[r2SCAN] tetragonal CuNi in I4₁/amd, (001) in-plane biaxial strain of +2.25%: density of states at the Fermi level = 0.992 states/eV per atom, mean Fermi velocity = 1.943 10⁵ m/s
[LDA] antifluorite Na₂Se: calculated band gap = 1.82 eV
[SevenNet-0 (machine-learned potential)] VMo2N3 in P-3m1: shear modulus (Hill average) = 142.9 GPa, Young's modulus (Hill average) = 379.6 GPa, energy relative to the P-6m2 order = -19.59 meV/atom
[r2SCAN] tetragonal Sn₂AuCu₂Ag in I4mm: density of states within about 0.2 eV of the Fermi level = 0.299 states/eV per atom
[PBE] orthorhombic SnHfO₄ in Pmmn, external pressure of 8 GPa: calculated band gap = 2.19 eV
[GFN1-xTB (tight binding)] trigonal MoW₃S₃Se₅ in P3m1 (remark: doubtful): hole mass (harmonic mean over directions) = 1.783 m_e
[PBE+D3(BJ)] Mo2SSe3 in P-6m2: density = 6.684 g/cm³, mean distance to the nearest neighbour = 2.496 Å, lattice constant a = 3.244 Å, lattice constant c = 25.14 Å
[PBEsol+SOC] rock salt GaAs in Fm3̄m: density of states within about 0.2 eV of the Fermi level = 0.537 states/eV per atom, mean Fermi velocity = 9.317 10⁵ m/s